Simulation summary

in-plane migration of the O interstitial along the Σ3 (112)[1-10] symmetric tilt boundary of CsCl-structure IrAl by r2SCAN (remark: not checked against measurements) => defect segregation energy with respect to bulk IrAl (negative = bound) -1.87 eV